1. 5-atom ruthenium cluster on the (111) surface of rhodium, lowest-energy geometry found, no chemical reaction with the support: PBEsol (remark: the same calculation in r2SCAN+rVV10 missed its lab check) Eb = [n E_adatom/slab − E_cluster/slab − (n − 1) E_slab]/n 1.03 eV, energy to remove one atom from the cluster as an isolated adatom 1.25 eV, E_form per atom (vs. bulk metal) 1.39 eV, average binding energy per atom of the supported cluster, free-atom reference (positive = bound) 6.38 eV, dissociation energy into adsorbed 3-atom and 2-atom clusters 1.79 eV
2. 5-atom cobalt nucleus on the clean TiC(100) surface, lowest-energy geometry found, no chemical reaction with the support: r²SCAN+rVV10 (remark: this method missed its lab check; rests on an intact structure that is metastable against reacting with the surface) Eb = [n E_adatom/slab − E_cluster/slab − (n − 1) E_slab]/n 0.90 eV, energy to remove one atom from the cluster as an isolated adatom 0.98 eV, average binding energy per atom of the supported cluster, free-atom reference (positive = bound) 3.86 eV, dissociation energy into adsorbed 3-atom and 2-atom clusters 1.53 eV
3. Co_5 on the (101) surface of α-cristobalite SiO2 bearing 4.9 F atoms per nm², lowest-energy geometry found, no chemical reaction with the support: r²SCAN+rVV10 (remark: this method missed its lab check; rests on an intact structure that is metastable against reacting with the surface) Eb = [n E_adatom/slab − E_cluster/slab − (n − 1) E_slab]/n 2.10 eV, energy to remove one atom from the cluster as an isolated adatom 3.06 eV, average binding energy per atom of the supported cluster, free-atom reference (positive = bound) 2.38 eV, dissociation energy into adsorbed 3-atom and 2-atom clusters 3.55 eV
4. 4-atom platinum nucleus on the clean TaC(100) surface, lowest-energy geometry found, no chemical reaction with the support: PBEsol (remark: the same calculation in r2SCAN+rVV10 missed its lab check) Eb = [n E_adatom/slab − E_cluster/slab − (n − 1) E_slab]/n 0.54 eV, energy to remove one atom from the cluster as an isolated adatom 0.65 eV, E_form per atom (vs. bulk metal) 0.48 eV, dissociation energy into adsorbed 2-atom and 2-atom clusters 0.63 eV
5. a 4-atom Ru cluster on monolayer WS2, lowest form found, unreacted with the surface: HSE06+D3(BJ)//r²SCAN+rVV10 (remark: the same calculation in r2SCAN+rVV10 missed its lab check) Eb = [n E_adatom/slab − E_cluster/slab − (n − 1) E_slab]/n 0.79 eV, average binding energy per atom of the supported cluster, free-atom reference (positive = bound) 3.24 eV
6. 5-atom Mo cluster on TiN(111), with a full layer of O in the places of the next N, and H on one O in three, lowest-energy geometry found, no chemical reaction with the support: RPBE (remark: the same calculation in r2SCAN+rVV10 missed its lab check; rests on an intact structure that is metastable against reacting with the surface; an idealized termination) Eb = [n E_adatom/slab − E_cluster/slab − (n − 1) E_slab]/n 1.89 eV, energy to remove one atom from the cluster as an isolated adatom 3.05 eV, E_form per atom (vs. bulk metal) 2.60 eV, average binding energy per atom of the supported cluster, free-atom reference (positive = bound) 3.05 eV, dissociation energy into adsorbed 3-atom and 2-atom clusters 3.32 eV
7. Ti_2 cluster adsorbed on a freestanding MoS2 monolayer with a top-side S vacancy concentration of 1/16, lowest-energy geometry found, no chemical reaction with the support: r²SCAN+rVV10 (remark: this method missed its lab check; each separated part has a vacancy of its own; rests on an intact structure that is metastable against reacting with the surface; the flat form isn't level) Eb = [n E_adatom/slab − E_cluster/slab − (n − 1) E_slab]/n -1.08 eV, energy to remove one atom from the cluster as an isolated adatom -2.16 eV
8. 5-atom Ag cluster adsorbed on H-passivated Si(100)-2×1, one H bonded to every dimer atom, lowest-energy geometry found, no chemical reaction with the support: PBEsol (remark: the same calculation in r2SCAN+rVV10 missed its lab check) Eb = [n E_adatom/slab − E_cluster/slab − (n − 1) E_slab]/n 0.52 eV, E_form per atom (vs. bulk metal) 1.06 eV, average binding energy per atom of the supported cluster, free-atom reference (positive = bound) 2.02 eV, dissociation energy into adsorbed 3-atom and 2-atom clusters 1.13 eV